Simulation summary

Calculations on the reaction Ir(C2H4)2Cp(g) + 125/12 O2(g) → Ir(s) + 9 CO2(g) + 11/3 H2(g) + 17/6 H2O(g) with ωB97M-V with measured sublimation enthalpies (remark: this method missed its lab check) yield an enthalpy of reaction at 298 K of -45.07 eV.